Q: What does DFT (PBE) give for La9Pd2Pt4 (P1) (remark: doubtful: it includes the strain energy of another functional's geometry)?
A: The mixing enthalpy with respect to R-3 La3Pt2 and R-3 La3Pd2 is -2.044 meV atom⁻¹.